DFT results

| crystal | space group | theory | remark | bulk modulus [GPa] |
|---|---|---|---|---|
| Fe₂Co₃Ni | P4mm | SevenNet-0 (machine-learned potential) | - | 193 |
| Mg2CdHgZnS5 | Cm | DFT-HSE06 | - | 62 |
| ScAl₂N₃ | I4̄m2 | DFT-PBEsol | - | 179 |
| Mg₃Mn₂HgS₆ | P3m1 | PET-OMat-S (machine-learned potential) | not the ground state | 56 |
| ZnAt₂ | I4̄2d | PET-MAD-S 1.6 (machine-learned potential) | - | 13 |
| Mg₃Cu₂In | P4/mmm | MACE-MPA-0 (machine-learned potential) | - | 49 |
| Gd₂Ni₂Si₅Ge | Amm2 | DFT-r2SCAN | - | 117 |
| Zr₂CuGe | P4/mmm | MACE-MPA-0 (machine-learned potential) | - | 106 |
| Ti4IrCu | P4/mmm | DFT-PBEsol | - | 160 |
| Cd₇S₅Te₂ | R3m | PET-MAD-S 1.6 (machine-learned potential) | - | 52 |
| BeCd3Te4 | Cm | DFT-PBEsol | - | 44 |
| VWTaRu | F-43m | DFT (LDA) | - | 281 |
| BeCu₂SnTe₄ | I4̄ | DFT-PBEsol | - | 56 |
| Y₂Sc₂InN₅ | R3m | PET-OMat-S (machine-learned potential) | - | 167 |
| ScYTa₂O₈ | P2 | DFT-HSE06 | - | 160 |
| KCdP | P4/nmm | DFT-PBEsol | - | 33 |
| TaMoSi | P6̄2m | DFT-HSE06 | - | 252 |
| Co2Al3 | P-3m1 | DFT (LDA) | - | 156 |
| V₂W₂C₃ | Imm2 | PET-OMat-S (machine-learned potential) | - | 282 |
| TiVGe | I4/mmm | DFT-HSE06 | - | 169 |
| SrSnTeO₆ | P312 | PET-OMat-S (machine-learned potential) | - | 88 |
| AgGa₃As₂S₂ | P4̄m2 | DFT-PBEsol | - | 70 |
| Al₂CS | P4̄m2 | DFT-PBEsol | - | 118 |
| ordered HfSi₀.₂₅Ge₀.₇₅ | Pm | PET-OMat-S (machine-learned potential) | - | 129 |